First-principles data

When the (10-10) surface of Y6FeSn2 (space group P-62m) (13.9 Å film) is calculated with HSE06 hybrid DFT (remark: doubtful: it includes the strain energy of another functional's geometry), the γ_surf is 1.16 J/m2. When a (110) slab of Bi3Sn2Au4 (space group C2/m) (d_slab = 7.9 Å) is calculated with MS-B86bl (remark: doubtful: it includes the strain energy of another functional's geometry), the γ_surf is 0.42 J/m2. We ran DFT (PBEsol) on a (100) slab of Cu2RhTi (space group I4/mmm) (d_slab = 3.6 Å) and found that its γ_surf is 2.19 J/m2. We ran MACE-MPA-0 (machine-learned potential) on the (11-20) surface of Ba2CuZn (space group R3m) (6.7 Å film) and found that its γ_surf is 0.37 J/m2. We ran optPBE-vdW on a (100) slab of Ga2InAs2Sb (space group I-4m2) (d_slab = 10.5 Å) (remark: doubtful: it includes the strain energy of another functional's geometry) and found that its γ_surf is 0.58 J/m2. When a (11-20) slab of ZrHfCTe (space group P-3m1) (d_slab = 7.0 Å) is calculated with rev-vdW-DF2 (remark: doubtful: it includes the strain energy of another functional's geometry), the γ_surf is 1.84 J/m2. We ran HSE06 hybrid DFT on a (11-20) slab of Al4CuAg (space group P3m1) (d_slab = 7.1 Å) (remark: doubtful: it includes the strain energy of another functional's geometry) and found that its γ_surf is 1.02 J/m2. When a (001) slab of SnZnCa (space group Pnma) (d_slab = 4.0 Å) is calculated with HSE06 hybrid DFT (remark: doubtful: it includes the strain energy of another functional's geometry), the γ_surf is 0.72 J/m2. We ran rev-vdW-DF2 on a (001) slab of Ag2Ba2S2Se (space group C2/m) (d_slab = 5.9 Å) (remark: doubtful: it includes the strain energy of another functional's geometry) and found that its γ_surf is 0.41 J/m2. We ran DFT (PBEsol) on a (10-10) slab of Zn5Pd (space group P-62m) (d_slab = 12.2 Å) and found that its γ_surf is 1.07 J/m2. We ran EAM (force field) on the (001) surface of Fe2Pd6Cu (space group Fmmm) (11.6 Å film) and found that its γ_surf is 1.74 J/m2. We ran MACE-MPA-0 (machine-learned potential) on a (110) slab of CuNiMg2 (space group Fm-3m) (d_slab = 6.5 Å) and found that its γ_surf is 1.03 J/m2. We ran WC on a (11-20) slab of Zn2CuBa (space group R-3m) (d_slab = 8.5 Å) and found that its γ_surf is 1.10 J/m2. We ran r2SCAN meta-GGA on a (100) slab of Ga2Ti2Y (space group I4/mmm) (d_slab = 8.0 Å) and found that its γ_surf is 1.69 J/m2. When a (101) slab of Fe2ThGe2 (space group I4/mmm) (d_slab = 7.5 Å) is calculated with r2SCAN meta-GGA (remark: doubtful: the cells may differ in a second way, such as a distortion that only some of them made, so their differences needn't come from the stated change), the γ_surf is 1.90 J/m2. We ran r2SCAN meta-GGA on a (0001) slab of AuCo2Sc4 (space group R-3m) (d_slab = 21.3 Å) and found that its γ_surf is 1.25 J/m2.